Simulation summary

At the DFT (PBEsol) level, InBN2 in P-4m2 shows an elastic Debye temperature of 650.8 K.
According to DFT (PBEsol), Hf4CN in Cmmm has an elastic Debye temperature of 375.8 K.
According to DFT (PBEsol), InAl2PAs2 in Immm has an elastic Debye temperature of 355.5 K.
At the DFT (PBEsol) level, RbY2InS4 in P-6m2 shows an elastic Debye temperature of 287.9 K.
At the DFT-LDA level, Ca2SeF2 in I4/mmm shows an elastic Debye temperature of 385.7 K.
At the DFT (PBEsol) level, Hf2MnRu in Fm-3m shows an elastic Debye temperature of 332.8 K.
At the SevenNet-l3i5 (machine-learned potential) level, K2PdS3 in C2/m shows an elastic Debye temperature of 218.9 K.
According to optB88-vdW, BaPdZn2 in R-3m has an elastic Debye temperature of 206.2 K.